Simulation summary

revPBE predicts that tetragonal Ni-Cu-Al compound Ni2CuAl2 (space group I4/mmm) has a density of states within about 0.2 eV of the Fermi level of 0.420 states/eV per atom.